Computed values

Ni-Al compound Ni$_2$Al$_3$ (P$\bar{3}$m1), O atoms randomly occupying interstitial sites, 12.0 per 100 lattice sites, begun near sites of Ni, with those atoms pushed between the sites instead; GGA-PBEsol (remark: not fully relaxed); typical distance from O to the nearest O: 2.88 Å; typical distance from O to the nearest Ni: 3.14 Å; typical distance from O to the nearest Al: 1.85 Å; typical distance from Ni to the nearest Ni: 2.71 Å; typical distance from Ni to the nearest Al: 2.41 Å; typical distance from Al to the nearest Al: 2.71 Å